DFT results

Formula, Symmetry, Case, Theory, Result
As1 Ga1 In1 P1, P-4m2, "(110) in-plane biaxial strain of -3.6%, no out-of-plane cell relaxation", PET-OMat-S (machine-learned potential), wavenumber of the lowest-lying optical phonon at the Brillouin zone centre (negative if imaginary) 44.26 cm-1
In2 P1 Sb1, P-4m2, -, PET-OMAD-S (machine-learned potential), wavenumber of the lowest-lying optical phonon at the Brillouin zone centre (negative if imaginary) 50.09 cm-1
Na2 Nb1 O6 Ta1, P4/mmm, -, DFT-r2SCAN, wavenumber of the lowest-lying optical phonon at the Brillouin zone centre (negative if imaginary) -163.0 cm-1
B1 P1, Fmm2, -, optB88-vdW, wavenumber of the lowest-lying optical phonon at the Brillouin zone centre (negative if imaginary) 188.8 cm-1
Sn1 Te2 Zn1, Cm, -, MACE-MPA-0 (machine-learned potential), wavenumber of the lowest-lying optical phonon at the Brillouin zone centre (negative if imaginary) 50.59 cm-1
Cu1 La1 O1 Se1, P4/nmm, -1% biaxial strain parallel to (001), DFT-PBE, wavenumber of the lowest-lying optical phonon at the Brillouin zone centre (negative if imaginary) 59.88 cm-1; average high-frequency dielectric constant 8.082; long-wavelength index of refraction (isotropic average) 2.843
Ge1 O8 Si2 Zr1, Cmm2, -, MACE-MPA-0 (machine-learned potential), wavenumber of the lowest-lying optical phonon at the Brillouin zone centre (negative if imaginary) 93.45 cm-1
S2 Te2 Ti1 W1, P-6m2, -, optB88-vdW, wavenumber of the lowest-lying optical phonon at the Brillouin zone centre (negative if imaginary) -38.42 cm-1
zircon-type LuVO4, I41/amd, +3% uniaxial strain along [001], PET-OMat-S (machine-learned potential), wavenumber of the lowest-lying optical phonon at the Brillouin zone centre (negative if imaginary) 87.47 cm-1
hcp Os, -, -, DFT-PBE, wavenumber of the lowest-lying optical phonon at the Brillouin zone centre (negative if imaginary) 162.6 cm-1
rutile-type ZrO2, P42/mnm, "+3.6% biaxial strain in the (001) plane, other dimensions held", PET-MAD-S 1.6 (machine-learned potential), wavenumber of the lowest-lying optical phonon at the Brillouin zone centre (negative if imaginary) 113.5 cm-1
N1 P1 Pb3, Pm-3m, -, DFT-PBEsol, wavenumber of the lowest-lying optical phonon at the Brillouin zone centre (negative if imaginary) -220.5 cm-1